Calculated properties

* double perovskite Sr$_{2}$InSbO$_{6}$: r2SCAN average volume per atom 13 Å³/atom